Q: What does SCAN give for HgP2 [I4122]?
A: The density of electronic states g(E) within roughly 0.2 eV on either side of the Fermi level is 0.077 states/eV per atom.